DFT results

DFT-PBE run on orthorhombic ordered Sn0.5Si0.5O2 [Pmma, orthorhombic], under an applied pressure of 3 GPa finished: volume per atom = 22.0 A^3/atom
DFT (r2SCAN) run on Zr2AlC MAX phase finished: volume per atom = 17.4 A^3/atom